DFT results

PrH2 (Fm-3m) / r²SCAN+D4 / lattice constant a 5.537 Å [measured: a = 5.51 Å (fluorite, 298 K)]